Calculated properties

r2SCAN run on K2Mo3As4O20 (C2/c) finished: shortest As–O distance = 1.64 Å, shortest Mo–O distance = 1.69 Å, shortest K–O distance = 2.66 Å
r2SCAN run on Ti3SnO (Cmcm), 119Sn Mössbauer spectrum finished: δIS (Sn, rel. to CaSnO3 or SnO2) = 1.67 mm/s, Mössbauer quadrupole splitting of tin = -1.58 mm/s, tin electric field gradient (Vzz) = 18.9 ×10²¹ V/m², EFG asymmetry parameter η at the Sn site = 0.26
r2SCAN+U run on Ca2CuPo4O10Cl2 (P-1) finished: V/N = 17.4 Å^3/atom
r2SCAN run on ZrNi4In (F-43m) finished: Zr 4d orbital occupancy per atom = 3.2, EF-referenced center of mass of the occupied Zr 4d partial DOS = -2.95 eV, Ni 3d orbital occupancy per atom = 8.8, EF-referenced center of mass of the occupied Ni 3d partial DOS = -2.10 eV, In 5s orbital occupancy per atom = 1.2, EF-referenced center of mass of the occupied In 5s partial DOS = -7.02 eV
r2SCAN run on AgZn3(CO3)4 (C2) finished: first-order pressure coefficient of the electronic gap = 6.9 meV/GPa, calculated dE_g/d ln V = -0.76 eV, calculated volume deformation potential of the minimum direct band gap = -0.73 eV, slope of ln(magnetic moment) vs. ln(volume) = -0.07, bulk modulus = 111 GPa
r2SCAN run on CaPd4Zn2 (Fmmm) finished: width of the energy range where the principal components of Re ε differ in sign = 0.00 eV, average interband ε₂ between 800 and 2500 nm = 34
r2SCAN run on La3NiRh6Pt2 (R-3m) finished: R at λ = 450 nm = 56 %, R at λ = 550 nm = 60 %, R at λ = 633 nm = 63 %, R at λ = 650 nm = 64 %
r2SCAN run on RhPtSn2 (P-3m1) (remark: metallic, and in good metals electrons carry most of the heat) finished: Pugh's ratio B/G = 2.90, longitudinal speed of sound = 4.36 km s⁻¹, sound velocity vT (shear mode) = 2.12 km s⁻¹, vm = 2.38 km s⁻¹, θ_Debye = 263 K, lower limit of lattice thermal conductivity = 0.66 W m⁻¹ K⁻¹
r2SCAN run on La2Ni3RuSi4 (P-4m2) finished: real part of the dielectric function at 633 nm = 2.0, imaginary permittivity ε″ at 633 nm = 17
r2SCAN run on Pd2HfIn (Fm-3m) finished: formation energy per atom = -0.73 eV per atom
r2SCAN+U run on Tl2V5O13 (I4mm) finished: electron eff. mass (ab plane) = 2.3 m_0
r2SCAN run on Sc5CoGa4 (P4/mmm) finished: site-resolved magnetic moment (Co) = 1.49 Bohr magnetons